Formula & Space group & Case & Theory & Result \\
\hline
tetragonal Ba$_3$TaTi$_2$O$_9$ & P4/mmm & -1.5% uniaxial strain along [110] & PBE & lattice constant a 4.043 Å; lattice constant c 12.35 Å; density 6.850 g/cm³; mean distance to the nearest neighbour 2.167 Å; shortest distance from Ti to its first shell of neighbours 1.978 Å; longest distance from Ti to its first shell of neighbours 2.191 Å \\
orthorhombic KBiZr$_2$O$_6$ & Pmm2 & - & PBE & density 5.906 g/cm³; mean distance to the nearest neighbour 2.154 Å; lattice constant a 4.141 Å; lattice constant b 8.408 Å; lattice constant c 4.251 Å; mean distance from the Bi site to its 8 nearest neighbours 2.656 Å \\
TiSiO4 & Cmmm & +0.5% biaxial strain in the (001) plane & PET-OMat-S (machine-learned potential) & volume 9.4 Å³/atom \\
monoclinic ordered Cd$_{0.75}$Zn$_{0.25}$S & Cm & +2.4% uniaxial strain along [100], other dimensions held & optB88-vdW & hole mass (harmonic mean over directions) 0.340 m_e; energy relative to the unstrained cell 3.781 meV/atom; uniaxial stress, positive in tension 2.063 GPa \\